Calculated properties

Within r²SCAN, Al at the Mo Σ3 (112) symmetric tilt GB with [1-10] tilt axis (bcc) (solute concentration at the boundary of 1 atom/0.73 nm²) (remark: only its sign was checked against measurements) is found to have a Rice-Wang change in the work of separation per solute atom (negative if embrittling) (solute at its most stable site on either fracture surface) of -0.79 eV and a change in the work of separation per area (solute at its most stable site on either fracture surface) of -0.17 J/m².

Within RPBE, Zn at the [1-210](10-13) STGB in hcp Ru (tilt axis [1-210], boundary plane (10-13)) (solute concentration at the boundary of 1 atom/0.67 nm²) (remark: only its sign in r2SCAN was checked against measurements) is found to have a Rice-Wang change in the work of separation per solute atom (negative if embrittling) (solute at its most stable site on either fracture surface) of -1.05 eV.

Zr-doped Σ11 (113)[1-10] symmetric tilt grain boundary in fcc Cu (solute concentration at the boundary of 1 atom/0.85 nm²) was studied in PBEsol (remark: only its sign in r2SCAN was checked against measurements), where its Rice-Wang change in the work of separation per solute atom (negative if embrittling) (solute at its most stable site on either fracture surface) equals -0.05 eV.

S at the Σ11 (113)[1-10] symmetric tilt grain boundary in fcc Ir (one solute atom per 0.86 nm²) was studied in PBEsol (remark: only its sign in r2SCAN was checked against measurements), where its Rice-Wang change in the work of separation per solute atom (negative if embrittling) (solute at its most stable site on either fracture surface) equals -3.93 eV.